Crystal	Space group	Method	Result
RbTl₂BrF₂	P2₁/m	r2SCAN+rVV10	DOS effective mass md* of the conduction band 1.3 m_0; effective density of states in the conduction band at 300 K 3.9e+19 cm^-3; E_CB2 − E_CB1 0.30 eV; valence-band hole effective mass 1.3 m_0; mh* (DOS) 1.3 m_0; effective DOS Nv (T = 300 K) 3.7e+19 cm^-3
AgAl11O17	Cmcm	DFT (r2SCAN)	DOS effective mass md* of the conduction band 0.72 m_0; effective density of states in the conduction band at 300 K 1.5e+19 cm^-3; E_CB2 − E_CB1 0.00 eV; valence-band hole effective mass 11 m_0; mh* (DOS) 18 m_0; effective DOS Nv (T = 300 K) 1.8e+21 cm^-3
K₃Lu(PO₄)₂	P2₁/m	DFT (r2SCAN)	DOS effective mass md* of the conduction band 0.51 m_0; effective density of states in the conduction band at 300 K 9.1e+18 cm^-3; E_CB2 − E_CB1 0.64 eV; valence-band hole effective mass 10 m_0; mh* (DOS) 16 m_0; effective DOS Nv (T = 300 K) 1.6e+21 cm^-3
CsBeP	C2/m	r2SCAN+rVV10	DOS effective mass md* of the conduction band 2.8 m_0; effective density of states in the conduction band at 300 K 1.2e+20 cm^-3; E_CB2 − E_CB1 0.24 eV; valence-band hole effective mass 0.55 m_0; mh* (DOS) 3.6 m_0; effective DOS Nv (T = 300 K) 1.7e+20 cm^-3
Na₃AsF₆	P2₁/c	DFT (r2SCAN)	DOS effective mass md* of the conduction band 2.8 m_0; effective density of states in the conduction band at 300 K 1.2e+20 cm^-3; E_CB2 − E_CB1 0.00 eV; valence-band hole effective mass 14 m_0; mh* (DOS) 22 m_0; effective DOS Nv (T = 300 K) 2.5e+21 cm^-3
C₆H₁₈Cl₄CoN₂	P-1	r2SCAN+rVV10	DOS effective mass md* of the conduction band 15 m_0; effective density of states in the conduction band at 300 K 1.5e+21 cm^-3; splitting between the lowest CB and the next like-spin CB 0.00 eV; spin splitting between the conduction band edges 2.18 eV; mh* (DOS) 14 m_0; effective DOS Nv (T = 300 K) 1.3e+21 cm^-3
Ca5SiO4(AsO4)2	P212121	DFT (r2SCAN)	DOS effective mass md* of the conduction band 0.53 m_0; effective density of states in the conduction band at 300 K 9.8e+18 cm^-3; E_CB2 − E_CB1 0.43 eV; mh* (DOS) 22 m_0; effective DOS Nv (T = 300 K) 2.6e+21 cm^-3; ΔE(VB1–VB2) 0.00 eV
Rb2ThBr2Cl4	I4/mmm	r2SCAN+rVV10	DOS effective mass md* of the conduction band 8.7 m_0; effective density of states in the conduction band at 300 K 6.5e+20 cm^-3; E_CB2 − E_CB1 0.20 eV; valence-band hole effective mass 2.2 m_0; mh* (DOS) 5.4 m_0; effective DOS Nv (T = 300 K) 3.1e+20 cm^-3
Ga₈BiAs₇	F-43m	DFT (r2SCAN)	DOS effective mass md* of the conduction band 0.028 m_0; effective density of states in the conduction band at 300 K 1.2e+17 cm^-3; E_CB2 − E_CB1 0.53 eV; valence-band hole effective mass 0.34 m_0; mh* (DOS) 1.0 m_0; effective DOS Nv (T = 300 K) 2.7e+19 cm^-3
K₄Sn₃Se₈	Ccce	r2SCAN+rVV10	DOS effective mass md* of the conduction band 0.51 m_0; effective density of states in the conduction band at 300 K 9e+18 cm^-3; E_CB2 − E_CB1 0.14 eV; valence-band hole effective mass 2.7 m_0; mh* (DOS) 4.2 m_0; effective DOS Nv (T = 300 K) 2.2e+20 cm^-3
CsCeMnO3	Cmcm	r2SCAN+U	DOS effective mass md* of the conduction band 0.44 m_0; effective density of states in the conduction band at 300 K 7.2e+18 cm^-3; splitting between the lowest CB and the next like-spin CB 0.32 eV; mh* (DOS) 31 m_0; effective DOS Nv (T = 300 K) 4.3e+21 cm^-3; separation of the two highest valence bands in the VBM spin channel 0.00 eV
HfSnBr₆	P-31c	r2SCAN+rVV10	DOS effective mass md* of the conduction band 20 m_0; effective density of states in the conduction band at 300 K 2.2e+21 cm^-3; E_CB2 − E_CB1 0.00 eV; valence-band hole effective mass 2.3 m_0; mh* (DOS) 5.8 m_0; effective DOS Nv (T = 300 K) 3.5e+20 cm^-3
NpI₂Cl₅	P-1	r2SCAN+rVV10	DOS effective mass md* of the conduction band 2.0 m_0; effective density of states in the conduction band at 300 K 7.1e+19 cm^-3; splitting between the lowest CB and the next like-spin CB 1.34 eV; spin splitting between the conduction band edges 0.03 eV; valence-band hole effective mass 26 m_0; mh* (DOS) 8.8 m_0
Li₂BaAsP	I4mm	DFT (r2SCAN)	DOS effective mass md* of the conduction band 0.88 m_0; effective density of states in the conduction band at 300 K 2.1e+19 cm^-3; E_CB2 − E_CB1 4.05 eV; valence-band hole effective mass 0.52 m_0; mh* (DOS) 1.7 m_0; effective DOS Nv (T = 300 K) 5.7e+19 cm^-3
LiAcOI₂	P4/nmm	r2SCAN+rVV10	DOS effective mass md* of the conduction band 1.1 m_0; effective density of states in the conduction band at 300 K 2.7e+19 cm^-3; E_CB2 − E_CB1 0.35 eV; valence-band hole effective mass 1.4 m_0; mh* (DOS) 6.9 m_0; effective DOS Nv (T = 300 K) 4.6e+20 cm^-3
Sr₃Y₂UP₆	C2/m	r2SCAN+rVV10	DOS effective mass md* of the conduction band 9.0 m_0; effective density of states in the conduction band at 300 K 6.8e+20 cm^-3; E_CB2 − E_CB1 0.15 eV; valence-band hole effective mass 1.4 m_0; mh* (DOS) 3.6 m_0; effective DOS Nv (T = 300 K) 1.7e+20 cm^-3
C₁₃H₁₃NO	P-1	r2SCAN+rVV10	DOS effective mass md* of the conduction band 3.5 m_0; effective density of states in the conduction band at 300 K 1.6e+20 cm^-3; E_CB2 − E_CB1 0.02 eV; valence-band hole effective mass 4.2 m_0; mh* (DOS) 6.2 m_0; effective DOS Nv (T = 300 K) 3.9e+20 cm^-3
CaTiS₃	Pnma	DFT (r2SCAN)	DOS effective mass md* of the conduction band 1.5 m_0; effective density of states in the conduction band at 300 K 4.7e+19 cm^-3; E_CB2 − E_CB1 0.00 eV; valence-band hole effective mass 0.37 m_0; mh* (DOS) 0.36 m_0; effective DOS Nv (T = 300 K) 5.4e+18 cm^-3
C₂₀H₁₈Br₄Cl₂I₂N₂O₂	P-1	r2SCAN+rVV10	DOS effective mass md* of the conduction band 5.7 m_0; effective density of states in the conduction band at 300 K 3.4e+20 cm^-3; E_CB2 − E_CB1 1.09 eV; valence-band hole effective mass 12 m_0; mh* (DOS) 13 m_0; effective DOS Nv (T = 300 K) 1.1e+21 cm^-3
Ca₃TaAs₃O	Pnma	DFT (r2SCAN)	DOS effective mass md* of the conduction band 1.8 m_0; effective density of states in the conduction band at 300 K 6.2e+19 cm^-3; E_CB2 − E_CB1 0.00 eV; valence-band hole effective mass 1.8 m_0; mh* (DOS) 2.6 m_0; effective DOS Nv (T = 300 K) 1.1e+20 cm^-3
CsAg(NO₃)₂	C2/m	DFT (r2SCAN)	DOS effective mass md* of the conduction band 7.2 m_0; effective density of states in the conduction band at 300 K 4.9e+20 cm^-3; E_CB2 − E_CB1 0.00 eV; valence-band hole effective mass 7.0 m_0; mh* (DOS) 14 m_0; effective DOS Nv (T = 300 K) 1.3e+21 cm^-3
V2O3	P-1	r2SCAN+U	DOS effective mass md* of the conduction band 17 m_0; effective density of states in the conduction band at 300 K 1.8e+21 cm^-3; splitting between the lowest CB and the next like-spin CB 0.07 eV; valence-band hole effective mass 5.9 m_0; mh* (DOS) 8.1 m_0; effective DOS Nv (T = 300 K) 5.8e+20 cm^-3
GaZrBr₇	Pc	r2SCAN+rVV10	DOS effective mass md* of the conduction band 7.8 m_0; effective density of states in the conduction band at 300 K 5.5e+20 cm^-3; E_CB2 − E_CB1 0.00 eV; valence-band hole effective mass 10 m_0; mh* (DOS) 7.8 m_0; effective DOS Nv (T = 300 K) 5.5e+20 cm^-3
Sr3MnTi2O9	P-3m1	r2SCAN+U	DOS effective mass md* of the conduction band 2.0 m_0; effective density of states in the conduction band at 300 K 7e+19 cm^-3; splitting between the lowest CB and the next like-spin CB 0.01 eV; valence-band hole effective mass 1.9 m_0; mh* (DOS) 4.9 m_0; effective DOS Nv (T = 300 K) 2.7e+20 cm^-3